Simulation summary

Q: What does r2SCAN give for Na substituting for Al in NiAs-type AlAs [P63/mmc] (1 in 18)?
A: The substitutional energy is 0.9 eV.

Q: What does HSE06 give for a (11-20) slab of Sc$_2$GeTe [R3m] (film 5.9 angstroms in thickness)?
A: The ionization potential is 4.0 eV.

Task: estimate the HSE06 result for a neutral B vacancy in BaAg2BSe4 [I-42m] (32-atom cell, from the pure elements) (remark: doubtful: it includes the strain energy of another functional's geometry).
Answer: ΔE$_f$ 3.1 eV

Q: What does HSE06 give for a (101) slab of Ta$_4$CoP [P4/mcc] (film 7.7 angstroms in thickness)?
A: The work function φ is 4.3 eV.

Q: What does r2SCAN give for a neutral Ni vacancy (site 5 of 5) in FeNi14Si [P4/mmm] (32-atom cell)?
A: The average DOS within approximately ±0.4 eV of the Fermi level is 0.959 states/eV per atom, the spin polarisation in the vicinity of the Fermi level is -63.66 %, the net spin magnetisation per cell is 22.83 μ_B and the largest atomic spin magnetic moment is 3.189 μ_B.

Q: What does PBEsol give for Hf3ZrCo4Zn2 [C2] (remark: doubtful: it relaxed to a cell whose proportions differ from the given one's by over 8%)?
A: The calculated band gap is 0.0 eV.

Q: What does r2SCAN give for a (001) slab of Au$_5$In$_2$ [C2/c] (film 11.3 angstroms in thickness)?
A: The average DOS within approximately ±0.2 eV of the Fermi level is 0.313 states/eV per atom.

Q: What does HISS give for a (11-20) slab of CaLaAsSe [R3m] (film 10.7 angstroms in thickness)?
A: The calculated E$_g$^dir is 1.372 eV.

Q: What does r2SCAN give for a (001) slab of ScAg$_2$Zn [Cmcm] (film 9.2 angstroms in thickness)?
A: The γ$_{surf}$ is 1.2 J/m2.

Task: estimate the HISS result for a (110) slab of MgScZnIn [F-43m] (film 16.8 angstroms in thickness).
Answer: work function φ 4.2 eV

Q: What does HSE06 give for Co8Ni3 [C2/m] (remark: doubtful: the cells may be in different spin or electronic states, so their differences needn't come from the stated change)?
A: The largest atomic spin magnetic moment is 1.967 μ_B.

Q: What does r²SCAN+D3(BJ)-ATM give for Ca$_3$SeC$_3$ [P-6m2]?
A: The hole effective mass (harmonic mean over directions) is 0.659 m_0.

Task: estimate the r2SCAN result for the (001) surface of GaS [Pnnm] (10.9 Å film).
Answer: γ$_{surf}$ 0.6 J/m2

Q: What does HISS give for the (100) surface of NbNiAs [Pnma] (9.4 Å film)?
A: The work function φ is 5.2 eV.

Q: What does BEEF-vdW give for a (110) slab of Ti$_2$TaFe [P4/mmm] (film 10.5 angstroms in thickness) (remark: doubtful: it includes the strain energy of another functional's geometry)?
A: The γ$_{surf}$ is 2.3 J/m2.

Task: estimate the r²SCAN+rVV10 result for a (001) slab of Zr$_2$Ti$_2$C$_3$ [C2/m] (film 5.3 angstroms in thickness).
Answer: average DOS within approximately ±0.2 eV of the Fermi level 0.871 states/eV per atom

Task: estimate the MACE-MPA-0 (machine-learned potential) result for a neutral Ni vacancy defect in Nb$_6$NiCu [I4/mmm] (32 atoms per supercell, pure elements as reference).
Answer: ΔE$_f$ 2.2 eV

Task: estimate the r2SCAN result for Nb$_3$VB$_4$ [Pc].
Answer: cell volume per atom 11 Å³ per atom

Task: estimate the AM05 result for Hf$_2$Zr$_4$S$_3$ [P-1].
Answer: average DOS within approximately ±0.4 eV of the Fermi level 0.454 states/eV per atom

Task: estimate the r²SCAN+SOC result for Nb substituting for W (15-fold site) in W3CoB3 [Cmcm] (1 in 18).
Answer: average DOS within approximately ±0.4 eV of the Fermi level 0.411 states/eV per atom

Q: What does BEEF-vdW give for In replacing Ti in LiNbO3-type zinc metatitanate (substituted fraction x = 1/14) (remark: doubtful: it includes the strain energy of another functional's geometry)?
A: The substitutional energy is 6.4 eV.

Q: What does PBEsol give for a neutral Pt vacancy defect in IrPt [P4/nmm] (in the platinum-rich limit, using a cell of 32 atoms)?
A: The ΔE$_f$ is 1.4 eV.

Task: estimate the PET-MAD-S 1.6 (machine-learned potential) result for FrRbK$_2$Br$_3$Cl [Pm].
Answer: B$_0$ 13 GPa

Task: estimate the BEEF-vdW result for a (001) slab of BaIrIn$_2$ [Cmcm] (film 8.1 angstroms in thickness).
Answer: work function φ 3.7 eV